DFT results

With PBE+D3, we obtain for tetragonal Cs2AgSbI6 (caesium silver antimony iodide) in No. 123 (ε_[110] = -1.5%, uniaxial) an E_strained − E_unstrained of 0.767 meV atom⁻¹ and a uniaxial stress σ (positive in tension) of -0.378 GPa.